Crystal  Symmetry  Method  Calculated band-gap energy [eV]
rhombohedral BiAlO3  R3c  HSE06  4.09